Relaxed structures from a DFT study of Ga on As's site next to N on As's site in GaAs (F-43m)

They can include metastable forms, forms that only their symmetry keeps from distorting, and reference structures, such as a clean host or a free molecule. Many lattices were held, and may come from another functional. Learned potentials proposed many of the starting structures, and made any amorphous part.

A supercell with the defect (106 As, 109 Ga and 1 N atoms, net moment 2 μB), relaxed in HSE06:
216
Lattice="0 0 -17.0037 17.0042 0 0 0 -17.0043 0" pbc="T T T"
Ga 8.499 -14.18 -16.997
Ga 14.169 -14.172 -17
Ga 0 -11.343 -17
Ga 5.664 -11.347 -16.998
Ga 11.333 -11.339 -17.001
Ga 8.505 -8.502 -17
Ga 14.173 -8.501 -17
Ga 11.348 -5.661 -16.996
Ga 0.071 -5.638 -16.967
Ga 8.501 -2.831 -16.997
Ga 11.35 -0.008 -16.996
Ga 16.982 -0.004 -16.963
Ga 2.827 -14.225 -16.944
Ga 14.245 -2.837 -16.943
Ga 5.617 -0.002 -16.949
As 7.075 -15.595 -15.571
As 12.756 -15.587 -15.581
As 4.241 -12.763 -15.575
As 9.917 -12.759 -15.58
As 15.587 -12.757 -15.583
As 1.415 -9.92 -15.585
As 7.086 -9.924 -15.585
As 12.753 -9.921 -15.582
As 4.257 -7.097 -15.6
As 9.921 -7.08 -15.583
As 15.599 -7.073 -15.599
As 7.082 -4.248 -15.583
As 12.769 -4.241 -15.577
As 9.921 -1.417 -15.582
As 1.413 -15.667 -15.498
Ga 1.352 -4.131 -15.476
As 4.161 -1.408 -15.486
As 15.676 -1.433 -15.476
Ga 5.62 -14.215 -14.163
Ga 11.341 -14.175 -14.165
Ga 16.997 -14.184 -14.167
Ga 2.824 -11.34 -14.163
Ga 8.494 -11.348 -14.163
Ga 14.172 -11.342 -14.166
Ga 5.673 -8.508 -14.165
Ga 11.354 -8.485 -14.165
Ga 16.994 -8.499 -14.178
Ga 8.5 -5.663 -14.166
Ga 14.242 -5.608 -14.171
Ga 5.655 -2.836 -14.173
Ga 11.346 -2.828 -14.163
Ga 8.5 -0.007 -14.161
Ga 14.187 0.002 -14.174
Ga 2.883 -5.718 -14.124
Ga 0.341 -2.566 -13.902
Ga 2.613 -0.189 -13.916
As 9.918 -15.589 -12.751
As 1.416 -12.764 -12.75
As 7.058 -12.778 -12.755
As 4.246 -9.918 -12.754
As 9.921 -9.915 -12.753
As 15.587 -9.919 -12.753
As 7.051 -7.051 -12.751
As 12.792 -7.048 -12.765
As 9.921 -4.247 -12.753
As 15.674 -4.141 -12.769
As 7.071 -1.415 -12.75
As 4.181 -15.652 -12.741
As 15.664 -15.663 -12.746
As 12.781 -12.782 -12.745
As 1.39 -7.079 -12.743
As 4.159 -4.148 -12.747
As 12.766 -1.414 -12.75
N 1.441 -1.335 -12.676
Ga 2.612 -2.58 -11.526
Ga 0.221 -0.179 -11.514
Ga 5.659 -16.995 -11.326
Ga 2.839 -14.174 -11.323
Ga 8.499 -14.171 -11.337
Ga 14.221 -14.221 -11.337
Ga 0.003 -11.339 -11.341
Ga 5.665 -11.337 -11.337
Ga 11.35 -11.346 -11.339
Ga 2.827 -8.502 -11.336
Ga 8.491 -8.486 -11.341
Ga 14.174 -8.492 -11.34
Ga 11.348 -5.662 -11.343
Ga 5.615 -5.613 -11.339
Ga 16.979 -5.627 -11.338
Ga 8.5 -2.826 -11.342
Ga 14.187 -2.838 -11.333
Ga 11.341 -0.005 -11.341
As 1.422 -15.643 -9.975
As 1.411 -4.161 -9.999
As 4.18 -1.406 -9.985
As 15.664 -1.411 -9.994
As 7.084 -15.585 -9.917
As 12.762 -15.595 -9.926
As 4.252 -12.751 -9.917
As 9.92 -12.754 -9.922
As 15.594 -12.761 -9.926
As 1.413 -9.919 -9.919
As 7.082 -9.915 -9.924
As 12.757 -9.916 -9.924
As 4.237 -7.068 -9.93
As 9.921 -7.077 -9.929
As 15.589 -7.074 -9.923
As 7.074 -4.237 -9.928
As 12.756 -4.247 -9.919
As 9.918 -1.415 -9.92
Ga 2.825 -5.609 -8.556
Ga 14.22 -0.002 -8.551
Ga 2.838 -16.993 -8.505
Ga 0.001 -14.211 -8.542
Ga 5.669 -14.168 -8.499
Ga 11.342 -14.174 -8.505
Ga 2.831 -11.339 -8.504
Ga 8.502 -11.334 -8.505
Ga 14.174 -11.34 -8.507
Ga 0 -8.492 -8.507
Ga 5.662 -8.493 -8.51
Ga 11.335 -8.5 -8.507
Ga 8.498 -5.661 -8.512
Ga 14.169 -5.666 -8.502
Ga 5.62 -2.828 -8.547
Ga 11.341 -2.828 -8.505
Ga 16.996 -2.832 -8.513
Ga 8.499 -0.001 -8.503
As 4.252 -15.586 -7.083
As 9.921 -15.59 -7.086
As 15.594 -15.595 -7.093
As 1.414 -12.78 -7.112
As 7.086 -12.752 -7.083
As 12.755 -12.755 -7.086
As 4.248 -9.916 -7.09
As 9.919 -9.918 -7.087
As 15.59 -9.919 -7.09
As 1.422 -7.052 -7.117
As 7.084 -7.082 -7.092
As 12.751 -7.084 -7.086
As 4.24 -4.24 -7.096
As 9.917 -4.247 -7.091
As 15.587 -4.248 -7.088
As 1.416 -1.414 -7.095
As 7.058 -1.42 -7.111
As 12.781 -1.41 -7.113
Ga 2.831 -14.172 -5.671
Ga 8.503 -14.173 -5.665
Ga 14.174 -14.177 -5.67
Ga 0.003 -11.354 -5.685
Ga 5.665 -11.335 -5.667
Ga 11.337 -11.337 -5.668
Ga 2.829 -8.49 -5.685
Ga 8.501 -8.501 -5.67
Ga 14.171 -8.502 -5.67
Ga 0.001 -5.665 -5.673
Ga 5.664 -5.663 -5.679
Ga 11.334 -5.664 -5.669
Ga 2.825 -2.829 -5.671
Ga 8.495 -2.828 -5.68
Ga 14.172 -2.83 -5.671
Ga 0.003 -0.006 -5.669
Ga 5.666 -0.002 -5.669
Ga 11.35 -0.004 -5.677
As 1.414 -15.587 -4.252
As 15.591 -12.758 -4.251
As 1.42 -9.933 -4.265
As 7.084 -9.919 -4.251
As 12.754 -9.919 -4.251
As 4.251 -7.084 -4.258
As 9.918 -7.084 -4.252
As 15.589 -7.084 -4.253
As 7.086 -4.25 -4.256
As 1.415 -4.249 -4.251
As 12.754 -4.248 -4.252
As 7.082 -15.593 -4.246
As 12.758 -15.594 -4.248
As 4.248 -12.758 -4.249
As 9.919 -12.755 -4.249
As 4.246 -1.418 -4.25
As 9.921 -1.418 -4.247
As 15.589 -1.418 -4.249
Ga 0 -14.176 -2.824
Ga 5.662 -14.178 -2.826
Ga 11.335 -14.177 -2.832
Ga 2.829 -11.353 -2.821
Ga 8.501 -11.339 -2.832
Ga 14.171 -11.34 -2.834
Ga 0.001 -8.513 -2.844
Ga 5.665 -8.504 -2.835
Ga 11.337 -8.501 -2.833
Ga 2.825 -5.678 -2.839
Ga 8.506 -5.665 -2.833
Ga 14.174 -5.663 -2.831
Ga 5.673 -2.828 -2.839
Ga 11.355 -2.83 -2.816
Ga 16.997 -2.842 -2.827
Ga 2.828 0.001 -2.834
Ga 8.491 -0.006 -2.817
Ga 14.175 -0.006 -2.822
As 4.238 -15.597 -1.4
As 9.921 -15.598 -1.408
As 15.59 -15.592 -1.405
As 1.422 -12.785 -1.384
As 7.084 -12.759 -1.414
As 12.752 -12.755 -1.416
As 4.251 -9.926 -1.416
As 9.918 -9.92 -1.416
As 15.589 -9.923 -1.416
As 1.41 -7.094 -1.425
As 7.086 -7.086 -1.417
As 12.755 -7.084 -1.416
As 4.257 -4.263 -1.428
As 15.603 -4.266 -1.402
As 9.921 -4.247 -1.412
As 1.396 -1.408 -1.409
As 7.052 -1.415 -1.382
As 12.793 -1.43 -1.379
Ga 2.824 -8.508 -0.01
Ga 5.674 -5.666 0.001
Ga 2.881 -2.795 -0.04

A supercell with the defect (106 As, 109 Ga and 1 N atoms), relaxed in HSE06:
216
Lattice="0 0 -17.0037 17.0042 0 0 0 -17.0043 0" pbc="T T T"
Ga 16.955 -16.974 -16.966
Ga 8.491 -14.19 -16.997
Ga 14.158 -14.158 -17.001
Ga 0.006 -11.34 -16.995
Ga 5.668 -11.346 -16.995
Ga 11.337 -11.322 -17
Ga 2.849 -8.505 -16.99
Ga 8.494 -8.495 -16.994
Ga 14.218 -8.465 -16.997
Ga 5.635 -5.677 -16.969
Ga 11.349 -5.659 -16.994
Ga 8.492 -2.84 -16.99
Ga 11.346 -0.009 -16.996
Ga 2.825 -14.22 -16.944
Ga 14.248 -2.828 -16.942
Ga 5.581 -0.041 -16.949
As 7.052 -15.619 -15.576
As 12.751 -15.583 -15.585
As 4.242 -12.764 -15.575
As 9.918 -12.759 -15.584
As 15.586 -12.754 -15.584
As 1.42 -9.919 -15.582
As 7.089 -9.93 -15.577
As 12.777 -9.898 -15.587
As 9.921 -7.077 -15.582
As 15.68 -7.013 -15.604
As 7.068 -4.255 -15.579
As 12.776 -4.239 -15.58
As 9.918 -1.421 -15.584
As 1.412 -15.662 -15.5
As 4.241 -7.101 -15.546
As 4.086 -1.483 -15.495
As 15.671 -1.413 -15.478
Ga 1.411 -4.211 -15.357
Ga 14.183 -16.99 -14.177
Ga 5.621 -14.216 -14.165
Ga 11.335 -14.176 -14.167
Ga 16.995 -14.18 -14.167
Ga 2.83 -11.339 -14.158
Ga 8.5 -11.349 -14.164
Ga 14.173 -11.339 -14.166
Ga 0.016 -8.49 -14.16
Ga 5.671 -8.513 -14.16
Ga 11.361 -8.48 -14.169
Ga 8.493 -5.669 -14.162
Ga 14.262 -5.6 -14.182
Ga 5.617 -2.88 -14.161
Ga 11.347 -2.83 -14.165
Ga 8.488 -0.019 -14.163
Ga 2.775 -5.723 -14.111
Ga 0.378 -2.507 -13.945
Ga 2.618 -0.184 -13.918
As 9.913 -15.6 -12.757
As 1.417 -12.764 -12.751
As 7.066 -12.785 -12.758
As 9.93 -9.913 -12.757
As 15.589 -9.917 -12.758
As 12.808 -7.045 -12.776
As 9.92 -4.248 -12.757
As 15.722 -4.149 -12.802
As 7.05 -1.43 -12.764
As 12.773 -1.417 -12.757
As 4.187 -15.652 -12.744
As 15.664 -15.661 -12.745
As 12.778 -12.782 -12.75
As 4.256 -9.932 -12.741
As 1.418 -7.145 -12.672
As 7.053 -7.057 -12.741
As 4.156 -4.203 -12.726
N 1.451 -1.325 -12.673
Ga 2.63 -2.598 -11.535
Ga 0.227 -0.176 -11.514
Ga 11.358 -5.66 -11.353
Ga 8.489 -2.833 -11.35
Ga 14.216 -2.84 -11.359
Ga 2.84 -14.176 -11.326
Ga 8.503 -14.179 -11.339
Ga 14.219 -14.218 -11.341
Ga 0.006 -11.337 -11.342
Ga 5.675 -11.348 -11.335
Ga 11.352 -11.346 -11.341
Ga 2.841 -8.544 -11.292
Ga 8.497 -8.486 -11.342
Ga 14.18 -8.491 -11.343
Ga 5.621 -5.614 -11.323
Ga 16.999 -5.649 -11.341
Ga 5.658 0.002 -11.328
Ga 11.341 -0.012 -11.346
As 1.425 -15.642 -9.974
As 1.415 -4.166 -10
As 4.182 -1.409 -9.984
As 15.67 -1.411 -9.999
As 7.085 -15.59 -9.919
As 12.759 -15.596 -9.933
As 4.257 -12.758 -9.915
As 9.922 -12.756 -9.924
As 15.592 -12.759 -9.931
As 1.414 -9.946 -9.893
As 7.089 -9.918 -9.923
As 12.76 -9.915 -9.928
As 4.251 -7.083 -9.915
As 9.932 -7.076 -9.934
As 15.588 -7.074 -9.92
As 7.085 -4.245 -9.918
As 12.773 -4.243 -9.937
As 9.911 -1.419 -9.933
Ga 2.831 -5.616 -8.56
Ga 14.218 -0.003 -8.561
Ga 2.841 -16.995 -8.508
Ga 0 -14.209 -8.549
Ga 5.671 -14.174 -8.499
Ga 11.343 -14.176 -8.508
Ga 2.835 -11.355 -8.491
Ga 8.505 -11.336 -8.504
Ga 14.175 -11.338 -8.51
Ga 0.001 -8.496 -8.507
Ga 5.673 -8.5 -8.501
Ga 11.338 -8.501 -8.508
Ga 8.511 -5.663 -8.509
Ga 14.167 -5.667 -8.504
Ga 5.625 -2.831 -8.549
Ga 11.34 -2.83 -8.52
Ga 16.999 -2.837 -8.519
Ga 8.5 -0.005 -8.506
As 4.253 -15.588 -7.081
As 9.918 -15.591 -7.088
As 15.587 -15.59 -7.104
As 1.411 -12.786 -7.109
As 7.086 -12.754 -7.083
As 12.754 -12.753 -7.088
As 4.254 -9.923 -7.087
As 9.921 -9.918 -7.086
As 15.588 -9.918 -7.089
As 1.423 -7.054 -7.119
As 7.099 -7.084 -7.09
As 12.748 -7.082 -7.084
As 4.243 -4.242 -7.099
As 9.921 -4.245 -7.087
As 15.584 -4.247 -7.094
As 1.414 -1.414 -7.101
As 7.059 -1.423 -7.11
As 12.772 -1.407 -7.125
Ga 2.833 -14.168 -5.675
Ga 8.502 -14.175 -5.665
Ga 14.172 -14.174 -5.673
Ga 0.002 -11.353 -5.688
Ga 5.668 -11.338 -5.661
Ga 11.338 -11.336 -5.668
Ga 2.832 -8.493 -5.69
Ga 8.507 -8.501 -5.663
Ga 14.169 -8.501 -5.671
Ga 0 -5.665 -5.682
Ga 5.67 -5.665 -5.687
Ga 11.331 -5.663 -5.664
Ga 2.823 -2.83 -5.681
Ga 8.489 -2.829 -5.673
Ga 14.16 -2.829 -5.688
Ga -0.001 0.001 -5.686
Ga 5.668 -0.005 -5.67
Ga 11.344 -0.005 -5.68
As 1.401 -15.57 -4.269
As 12.751 -15.589 -4.252
As 15.586 -12.752 -4.253
As 1.424 -9.936 -4.269
As 4.261 -7.088 -4.271
As 15.59 -7.083 -4.256
As 1.412 -4.247 -4.261
As 12.752 -4.243 -4.255
As 4.238 -1.419 -4.252
As 15.567 -1.402 -4.278
As 7.08 -15.596 -4.243
As 4.249 -12.763 -4.244
As 9.917 -12.754 -4.25
As 7.087 -9.919 -4.247
As 12.752 -9.915 -4.249
As 9.916 -7.08 -4.24
As 7.069 -4.25 -4.243
As 9.918 -1.419 -4.244
Ga 2.83 -16.973 -2.867
Ga 0.001 -8.518 -2.855
Ga 2.834 -5.681 -2.862
Ga 16.971 -2.827 -2.873
Ga 5.665 -14.181 -2.821
Ga 11.329 -14.175 -2.832
Ga 17 -14.164 -2.827
Ga 2.832 -11.352 -2.819
Ga 8.503 -11.337 -2.828
Ga 14.167 -11.332 -2.833
Ga 5.665 -8.504 -2.832
Ga 11.341 -8.496 -2.825
Ga 8.494 -5.665 -2.822
Ga 14.175 -5.659 -2.84
Ga 5.642 -2.832 -2.821
Ga 11.353 -2.83 -2.813
Ga 8.483 -0.011 -2.815
Ga 14.167 0.001 -2.828
As 1.333 -1.337 -1.481
As 4.233 -15.602 -1.398
As 9.917 -15.602 -1.408
As 15.571 -15.57 -1.416
As 1.421 -12.783 -1.385
As 7.086 -12.762 -1.41
As 12.741 -12.745 -1.417
As 4.253 -9.928 -1.412
As 9.913 -9.909 -1.41
As 15.597 -9.919 -1.415
As 1.443 -7.114 -1.447
As 7.063 -7.074 -1.405
As 12.768 -7.075 -1.41
As 4.196 -4.262 -1.39
As 9.919 -4.247 -1.408
As 15.601 -4.243 -1.425
As 7.04 -1.427 -1.378
As 12.793 -1.428 -1.38
Ga 0.146 -5.579 -0.065
Ga 2.724 -2.748 -0.131
